DFT results

We ran r²SCAN with HSE06 band edges on nitrogen substituting for oxygen in BaSrZn2O2Se2 (P3m1, no. 156) (1c site (2/3, 1/3, 0.93)) and found that its no. of unpaired e⁻ (charge +1) is 2, its no. of unpaired e⁻ (charge 0) is 1 and its no. of unpaired e⁻ (charge -1) is 0.00.

When diffusion of interstitial zinc in zinc blende GaP (q=0) is calculated with DFT-r2SCAN, the 3D migration barrier is 1.10 eV.

We ran DFT-HSE06 on the (110) surface of ordered Hg0.25Zn0.75Se (Pmn21, no. 31) (HgSe termination above ZnSe, from the bulk band edges) and found that its ionisation energy is 6.0 eV.

We ran r²SCAN with HSE06 band edges on zinc substituting for indium in corundum-type In2O3 and found that its acceptor level (0/−) above Ev is 1.17 eV and its acceptor level (0/−) below Ec is 1.57 eV.

We ran DFT-r2SCAN on the (110) surface of Y2RuIrGa (Imm2) (ending in Y over RuIr) and found that its work function Φ is 2.6 eV.

We ran DFT-r2SCAN on the (10-1) surface of Zr3C2O (C2/m, no. 12) (Zr3C2O termination above Zr3C2O) and found that its outward relaxation of surface C atoms relative to the slab center is 0.01 Å and its outward relaxation of surface O atoms relative to the slab center is -0.03 Å.

When a zinc interstitial in wurtzite-derived Zn3WN4 (assuming phase equilibrium with the bulk decomposition products) is calculated with r²SCAN with HSE06 band edges (remark: further charges may be stable), the formation energy for EF in the middle of the band gap is 3.09 eV.

When the (111) surface of CaScS2F (P4/nmm, no. 129) (Ca termination above S, from the bulk band edges) is calculated with DFT-r2SCAN, the electron affinity χ is 4.8 eV.

We ran DFT-r2SCAN on AgCoO2 (P63/mmc, no. 194) and found that its nearest-neighbour bond length d(Co–O) is 1.91 Å and its nearest-neighbour bond length d(Ag–O) is 2.12 Å.

We ran DFT-r2SCAN on the (10-10) surface of Au2InGa2 (P63/mmc) (ending in half a plane of In over AuGa) and found that its directionally averaged tensile surface stress is -0.4 N/m.

When Ga migration by the interstitial mechanism in ZnSe (zinc-blende, charge +1) is calculated with RPA+ on HSE06's orbitals (remark: this method missed its lab check), the 3D migration barrier is 0.68 eV.

When a self-trapped hole in GaTeCl (Pnnm) is calculated with r²SCAN+rVV10 (remark: no self-trapped carrier was found), the E_trap is 0.00 eV.